Simulation summary

compound, space group, case, method, remark, result
(100) face of bare copper, -, "ordered monolayer of the alcohol C12H26O (R-OH → RO* + ½ H2, R = dodecyl), molecules packed at 4.51 per nm², 2 to a cell", r2SCAN+rVV10 on rev-vdW-DF2 geometries, not checked against measurements, monolayer formation energy per molecule from the uncoated substrate and the vapor (negative values favorable) -1.58 eV; substrate workfunction (WF) before SAM deposition 4.65 eV
baddeleyite (zirconia), -, "Cl replacing O, O site with Zr coordination number 3 and average bond distance 2.09 Å, supercell moment 1 μB for charge +2, 0 μB for charge +1", DD-r2SCAN, one charge is never the lowest (negative U), generalised configuration coordinate offset ΔQ between the +2 and +1 charge states 3.21 amu^½ Å; maximum atomic displacement between charge states +2 and +1 0.31 Å
low-cristobalite SiO2 (101) facet terminated by single silanols at 4.9/nm², -, "Al atom (in C3H11AlNO3; bonded to H, O and N, and to O of the surface) of the adsorbed product of the step O-AlH2(NMe3)* + O3 → O-AlH(NMe3)(OOOH)* (earlier: AlH3(NMe3) binds at O-H and loses H as H2), surface coverage 0.61 nm⁻²", PBEsol ΔSCF on r2SCAN+rVV10 geometries, "its lab check passed, but had no case like this; its calibration, in a metal, may not carry over; the product may have lower forms", "Al 2p3/2 core ionization energy (relative to the vacuum level of the surface with no adsorbate, calibrated using one experimental peak) 79.83 eV"
amorphous Ga-Zn oxide (Ga:Zn = 5:1), -, "O atom (bonded to 2 Ga and 1 Zn; 3.95 Å from the defect) at interstitial H (charge -1; as H on metal; nearest metals Ga at 1.6 Å, Ga at 2.7 Å, Ga at 3.2 Å, Ga at 3.2 Å and Zn at 3.4 Å)", HSE06 on r2SCAN geometries, such values missed their lab check; a learned potential made the glass; usually not the lowest form at this charge; includes a lasting rearrangement of the glass, ¹⁷O QCC (C_Q) 5.71 MHz
amorphous In-Ga-Zn oxide (In:Ga:Zn = 3:2:1), -, "H atom (neighbours Ga at 1.61 Å (which has 3 O), In at 2.07 Å (4 O); nearest O at 2.50 and 2.54 Å) at an O vacancy holding two H (charge 0; as two H on metals; the missing O was bonded to 1 In, 1 Ga and 1 Zn; nearest metals Ga at 1.8 Å, Zn at 1.9 Å, In at 2.2 Å, Ga at 3.2 Å and Ga at 3.5 Å)", LAK on r2SCAN geometries, "such values missed their lab check, which had only other elements; a learned potential made the glass", ²H quadrupole coupling constant C_Q 0.071 MHz; EFG asymmetry parameter η 0.24
C on Si's site with added H near the interface of SiO2 on Si0.75Ge0.25(001) strained to Si, -, at a depth of 3.5 Å in the Si0.75Ge0.25 from interface 1, HSE06, one site in one model; this method missed its lab check, "73Ge isotropic hyperfine interaction at the main spin-bearing atom, charge state 0 -94.7 MHz"
sapphire (alumina), -, "complex formed by C replacing Al and F replacing O, charge +3, spin 1/2, about C1 symmetry, nucleus: F with 2 Al at 1.86 to 1.87 Å, part of the defect, 2.78 Å from the atom with the most spin", HSE06, in a test radical the isotropic part was over 25% off the all-electron value, isotropic ¹⁹F hyperfine coupling constant -4.68 MHz; anisotropic hf coupling A_aniso of ¹⁹F (A∥ = A_iso + 2A_aniso) 2.77 MHz
MgZn7Se8, F-43m, "Ge on Se's site, an ordered alloy, on the 16e site with 4 Zn neighbours at a mean 2.47 Å", r2SCAN with HSE06 band edges, may be too deep, ZPL of the conduction-band-to-defect transition (initial charge state +1) 1.82 eV; Franck-Condon shift dFC for capture of an electron by a center of charge +1 0.74 eV; average phonon energy for electron capture in charge state +1 13 meV; lower-bound Huang-Rhys factor for capture of an electron by the defect with charge +1 58.1; classical activation energy for non-radiative electron capture by a centre of charge +1 0.40 eV; full width at half maximum of the emission band at 300 K for electron capture at charge +1 0.47 eV
amorphous InGaO_x (In/Ga = 2/1), -, "O atom (bonded to 3 Ga; 2.66 Å from the defect) at an O vacancy holding two H (charge +2; as one H on metal and a hydroxyl; the missing O was bonded to 2 In and 2 Ga; nearest metals Ga at 1.8 Å, Ga at 1.9 Å, In at 2.7 Å, In at 3.2 Å and Ga at 3.5 Å)", HSE06 on r2SCAN geometries, such values missed their lab check; a learned potential made the glass; includes a lasting rearrangement of the glass, ¹⁷O QCC (C_Q) 5.57 MHz
wurtzite aluminum nitride, -, "complex formed by Sc replacing Al and Ti replacing Al, charge 0, spin 1/2, about Cs symmetry, nucleus: Ti with 4 N at 1.96 to 2.04 Å, part of the defect and with the most spin", DD-PBE0 on HSE06 geometries, not checked against measurements, e²qQ/h of ⁴⁷Ti -33.7 MHz
fluorinated anatase TiO2(101) carrying 10.3 F/nm², -, "reaction TiH* + F* + SiH4(g) → TiH2* + SiH3F(g) at a top Ti atom (originally bonded to 4 O and 2 F), surface unit cell of 1.16 nm²", ωB97M-V//r2SCAN+rVV10, not checked against measurements; a state may be metastable, energy change on ligand uptake 0.38 eV
H_i defect in amorphous In-Ga-Sn-Zn oxide (In:Ga:Sn:Zn = 2:1:1:2), -, "mean for O sites with a first coordination shell of 1 In, 1 Ga and 2 Zn", r2SCAN, a learned potential made the glass; not checked against measurements, "ΔE relative to the O-site average, q = +1 0.08 eV"
thermal Ir ALD on Ir(100) using (MeCp)Ir(CHD) followed by HCOOH, -, "doses: 10 Pa for 2 s then 100 Pa for 10 s, with 5 s purges, chd: 1,3-cyclohexadiene", a mean-field microkinetic model on r2SCAN+rVV10//rev-vdW-DF2 (worse than guessing on published processes), "this model missed its lab check; the precursor already loosens a ligand as it lands; the model has no sink for the precursor's carbon, so any that stays limits growth; no growth of Ir, with solid C favoured; that may be false, as this functional puts deposition too far uphill; not yet steady", net growth per cycle (GPC) of Ir at 200 °C 0.00 atoms/nm²
"(0001)-cut slab of B4 (wurtzite, P63mc) GaN with 7 cationic layers and vacuum on both sides", -, "2×2 supercell, 3 OH⁻ added on the face P points toward and 3 H⁺ on the opposite face, 1 substitutional Sc_Ga per 35 Å² in the middle layers", one-shot HSE06 on r2SCAN+rVV10 orbitals and geometries, not checked against measurements, solution energy (taking up rock-salt ScN and giving off wurtzite GaN) 1.160 eV per Sc
amorphous In-Ga oxide (In:Ga = 1:5), -, "Ga atom (neighbours O at 1.85, 1.86 and 1.87 Å; H at 1.55 Å; nearest metal Ga at 3.04 Å; 1.55 Å from the defect) at an O vacancy holding one H (charge +1; as H on metal; the missing O was bonded to 3 Ga; nearest metals Ga at 1.9 Å, Ga at 2.1 Å, Ga at 2.4 Å, Ga at 3.4 Å and Ga at 3.6 Å)", HSE06 ΔSCF on r2SCAN geometries, "not checked against measurements; a learned potential made the glass; includes a lasting rearrangement of the glass; without the cell's charged background, about 0.2 eV higher per unit of positive charge", Ga 2p BE shift vs. mean Ga BE of the defect-free film -0.38 eV
surface reaction SiBrI_ads → SiBr_ads + I_ads on C54-type TiSi2(131) terminated by both Si and Ti atoms (axis convention a < b < c), -, -, harmonic transition-state theory on optB88-vdW//rev-vdW-DF2, the same calculation in rev-vdW-DF2 missed its lab check on barriers; a bond is so stretched that an adsorbate may be little more than its pieces; the saddle has no imaginary mode on a rigid slab; further bonds break past the saddle, log10 kf(200 °C) in s⁻¹ 10.7; log10 kf(300 °C) in s⁻¹ 11.3; log10 kf(400 °C) in s⁻¹ 11.7